compound	space group	theory	calculated Eg (direct) [eV]
orthorhombic KScZr2O6	Amm2, orthorhombic	PBE0	6.400